First-principles data

At the ωB97M-V//ωB97X-D3(BJ) level, gaseous WCl5(OtBu) (name: (tert-butoxo)pentachlorotungsten) shows an energy change of the anion on relaxation from the neutral geometry of -0.25 eV.